Calculations on a (311) slab of L12 TiPd<sub>3</sub> (3.5 Å slab) with DFT-LDA yield a work function of 4.54 eV. With r2SCAN meta-GGA, we obtain for a (001) slab of La<sub>4</sub>Zn<sub>2</sub>O (space group I4/mmm) (14.6 Å slab) a work function of 2.11 eV. With HSE06 hybrid DFT, we obtain for a (001) thin film of Mg<sub>6</sub>Pt<sub>5</sub>Ag (~14 Å thick ({101} of the parent tetragonal lattice), outermost Mg replaced by In) a work function of 4.46 eV. With r2SCAN meta-GGA, we obtain for a (101) slab of IrCoGe<sub>4</sub> (space group P4/mmm) (10.0 Å slab) a work function of 4.87 eV. Calculations on a (100) slab of Cu<sub>5</sub>Al<sub>2</sub>Si (space group I4/mmm) (9.4 Å slab) with r2SCAN+D4 yield a work function of 4.57 eV. Calculations on a (100) thin film of CaPtAl (~7 Å thick) with HSE06 hybrid DFT yield a work function of 4.22 eV. With GAM, we obtain for a neutral O vacancy (site 2 of 3) in a sheet of CuGeO3 (30-atom cell) (remark: not the ground state; doubtful) a work function of 6.34 eV. Calculations on a (10-11) thin film of Co<sub>5</sub>Te<sub>6</sub> (~11 Å thick) with r2SCAN meta-GGA yield a work function of 4.58 eV.